Relaxed structures from a DFT study of HfC (Fm-3m); in tension along [100]

They can include metastable forms, forms that only their symmetry keeps from distorting, and reference structures, such as a clean host or a free molecule. Many lattices were held, and may come from another functional.

The crystal (HfC), relaxed in r2SCAN with its tensile strain held at 1% and its other strains free:
{"group": "I4/mmm", "cell": {"a": 3.276, "c": 4.687}, "sites": [["C", "2b", 0, 0, 0.5], ["Hf", "2a", 0, 0, 0]]}

The crystal (HfC), relaxed in r2SCAN with its tensile strain held at 2.5% and its other strains free:
{"group": "I4/mmm", "cell": {"a": 3.268, "c": 4.757}, "sites": [["C", "2b", 0, 0, 0.5], ["Hf", "2a", 0, 0, 0]]}

The crystal (HfC), relaxed in r2SCAN with its tensile strain held at 5% and its other strains free:
{"group": "I4/mmm", "cell": {"a": 3.255, "c": 4.873}, "sites": [["C", "2b", 0, 0, 0.5], ["Hf", "2a", 0, 0, 0]]}

The crystal (HfC), relaxed in r2SCAN with its tensile strain held at 7.5% and its other strains free:
{"group": "I4/mmm", "cell": {"a": 3.244, "c": 4.989}, "sites": [["C", "2b", 0, 0, 0.5], ["Hf", "2a", 0, 0, 0]]}

The crystal (HfC), relaxed in r2SCAN with its tensile strain held at 10% and its other strains free:
{"group": "I4/mmm", "cell": {"a": 3.234, "c": 5.105}, "sites": [["C", "2b", 0, 0, 0.5], ["Hf", "2a", 0, 0, 0]]}

The crystal (HfC), relaxed in r2SCAN with its tensile strain held at 12.5% and its other strains free:
{"group": "I4/mmm", "cell": {"a": 3.225, "c": 5.221}, "sites": [["C", "2b", 0, 0, 0.5], ["Hf", "2a", 0, 0, 0]]}

The crystal (HfC), relaxed in r2SCAN with its tensile strain held at 15% and its other strains free:
{"group": "I4/mmm", "cell": {"a": 3.217, "c": 5.337}, "sites": [["C", "2b", 0, 0, 0.5], ["Hf", "2a", 0, 0, 0]]}

The crystal (HfC), relaxed in r2SCAN with its tensile strain held at 17.5% and its other strains free:
{"group": "I4/mmm", "cell": {"a": 3.21, "c": 5.453}, "sites": [["C", "2b", 0, 0, 0.5], ["Hf", "2a", 0, 0, 0]]}

The crystal (HfC), relaxed in r2SCAN with its tensile strain held at 22.5% and its other strains free:
{"group": "I4/mmm", "cell": {"a": 3.199, "c": 5.685}, "sites": [["C", "2b", 0, 0, 0.5], ["Hf", "2a", 0, 0, 0]]}

The crystal (HfC), relaxed in r2SCAN with its tensile strain held at 25% and its other strains free:
{"group": "I4/mmm", "cell": {"a": 3.195, "c": 5.801}, "sites": [["C", "2b", 0, 0, 0.5], ["Hf", "2a", 0, 0, 0]]}

The crystal (HfC), relaxed in r2SCAN with its tensile strain held at 20% and its other strains free:
{"group": "I4/mmm", "cell": {"a": 3.204, "c": 5.569}, "sites": [["C", "2b", 0, 0, 0.5], ["Hf", "2a", 0, 0, 0]]}

The crystal (HfC), relaxed in PBEsol with its tensile strain held at 1% and its other strains free:
{"group": "I4/mmm", "cell": {"a": 3.256, "c": 4.659}, "sites": [["C", "2b", 0, 0, 0.5], ["Hf", "2a", 0, 0, 0]]}

The crystal (HfC), relaxed in PBEsol with its tensile strain held at 2.5% and its other strains free:
{"group": "I4/mmm", "cell": {"a": 3.248, "c": 4.728}, "sites": [["C", "2b", 0, 0, 0.5], ["Hf", "2a", 0, 0, 0]]}

The crystal (HfC), relaxed in PBEsol with its tensile strain held at 5% and its other strains free:
{"group": "I4/mmm", "cell": {"a": 3.237, "c": 4.843}, "sites": [["C", "2b", 0, 0, 0.5], ["Hf", "2a", 0, 0, 0]]}

The crystal (HfC), relaxed in PBEsol with its tensile strain held at 7.5% and its other strains free:
{"group": "I4/mmm", "cell": {"a": 3.226, "c": 4.959}, "sites": [["C", "2b", 0, 0, 0.5], ["Hf", "2a", 0, 0, 0]]}

The crystal (HfC), relaxed in PBEsol with its tensile strain held at 10% and its other strains free:
{"group": "I4/mmm", "cell": {"a": 3.217, "c": 5.074}, "sites": [["C", "2b", 0, 0, 0.5], ["Hf", "2a", 0, 0, 0]]}

The crystal (HfC), relaxed in PBEsol with its tensile strain held at 12.5% and its other strains free:
{"group": "I4/mmm", "cell": {"a": 3.209, "c": 5.189}, "sites": [["C", "2b", 0, 0, 0.5], ["Hf", "2a", 0, 0, 0]]}

The crystal (HfC), relaxed in PBEsol with its tensile strain held at 15% and its other strains free:
{"group": "I4/mmm", "cell": {"a": 3.202, "c": 5.304}, "sites": [["C", "2b", 0, 0, 0.5], ["Hf", "2a", 0, 0, 0]]}

The crystal (HfC), relaxed in PBEsol with its tensile strain held at 17.5% and its other strains free:
{"group": "I4/mmm", "cell": {"a": 3.196, "c": 5.42}, "sites": [["C", "2b", 0, 0, 0.5], ["Hf", "2a", 0, 0, 0]]}

The crystal (HfC), relaxed in PBEsol with its tensile strain held at 22.5% and its other strains free:
{"group": "I4/mmm", "cell": {"a": 3.186, "c": 5.65}, "sites": [["C", "2b", 0, 0, 0.5], ["Hf", "2a", 0, 0, 0]]}

The crystal (HfC), relaxed in PBEsol with its tensile strain held at 25% and its other strains free:
{"group": "I4/mmm", "cell": {"a": 3.18, "c": 5.766}, "sites": [["C", "2b", 0, 0, 0.5], ["Hf", "2a", 0, 0, 0]]}

The crystal (HfC), relaxed in PBEsol with its tensile strain held at 20% and its other strains free:
{"group": "I4/mmm", "cell": {"a": 3.19, "c": 5.535}, "sites": [["C", "2b", 0, 0, 0.5], ["Hf", "2a", 0, 0, 0]]}

The crystal (HfC), relaxed in RPBE with its tensile strain held at 1% and its other strains free:
{"group": "I4/mmm", "cell": {"a": 3.304, "c": 4.728}, "sites": [["C", "2b", 0, 0, 0.5], ["Hf", "2a", 0, 0, 0]]}

The crystal (HfC), relaxed in RPBE with its tensile strain held at 2.5% and its other strains free:
{"group": "I4/mmm", "cell": {"a": 3.296, "c": 4.798}, "sites": [["C", "2b", 0, 0, 0.5], ["Hf", "2a", 0, 0, 0]]}

The crystal (HfC), relaxed in RPBE with its tensile strain held at 5% and its other strains free:
{"group": "I4/mmm", "cell": {"a": 3.283, "c": 4.915}, "sites": [["C", "2b", 0, 0, 0.5], ["Hf", "2a", 0, 0, 0]]}

The crystal (HfC), relaxed in RPBE with its tensile strain held at 7.5% and its other strains free:
{"group": "I4/mmm", "cell": {"a": 3.271, "c": 5.032}, "sites": [["C", "2b", 0, 0, 0.5], ["Hf", "2a", 0, 0, 0]]}

The crystal (HfC), relaxed in RPBE with its tensile strain held at 10% and its other strains free:
{"group": "I4/mmm", "cell": {"a": 3.261, "c": 5.149}, "sites": [["C", "2b", 0, 0, 0.5], ["Hf", "2a", 0, 0, 0]]}

The crystal (HfC), relaxed in RPBE with its tensile strain held at 12.5% and its other strains free:
{"group": "I4/mmm", "cell": {"a": 3.252, "c": 5.266}, "sites": [["C", "2b", 0, 0, 0.5], ["Hf", "2a", 0, 0, 0]]}

The crystal (HfC), relaxed in RPBE with its tensile strain held at 15% and its other strains free:
{"group": "I4/mmm", "cell": {"a": 3.245, "c": 5.383}, "sites": [["C", "2b", 0, 0, 0.5], ["Hf", "2a", 0, 0, 0]]}

The crystal (HfC), relaxed in RPBE with its tensile strain held at 17.5% and its other strains free:
{"group": "I4/mmm", "cell": {"a": 3.238, "c": 5.5}, "sites": [["C", "2b", 0, 0, 0.5], ["Hf", "2a", 0, 0, 0]]}

The crystal (HfC), relaxed in RPBE with its tensile strain held at 22.5% and its other strains free:
{"group": "I4/mmm", "cell": {"a": 3.226, "c": 5.734}, "sites": [["C", "2b", 0, 0, 0.5], ["Hf", "2a", 0, 0, 0]]}

The crystal (HfC), relaxed in RPBE with its tensile strain held at 25% and its other strains free:
{"group": "I4/mmm", "cell": {"a": 3.221, "c": 5.851}, "sites": [["C", "2b", 0, 0, 0.5], ["Hf", "2a", 0, 0, 0]]}

The crystal (HfC), relaxed in RPBE with its tensile strain held at 20% and its other strains free:
{"group": "I4/mmm", "cell": {"a": 3.232, "c": 5.617}, "sites": [["C", "2b", 0, 0, 0.5], ["Hf", "2a", 0, 0, 0]]}
